Simulation summary

Crystal & System & Method & Remark & ΔZPE‡ relative to separated reactants (singlet path, step 2 of 2) [kJ mol⁻¹] \\
\hline
gas-phase reaction Al(CH3)3 + Si(OH)3(Si(OH)3) → Al(Si(OH)3)(CH3)2 + Si(OH)3(CH3) & second reactant: a molecular model of an oxygen vacancy, which is an Si-Si bond; surface modeled: silica & ωB97X-D3(BJ) & another of the model's groups binds in the highest saddle, which may lie too low & 12.0 \\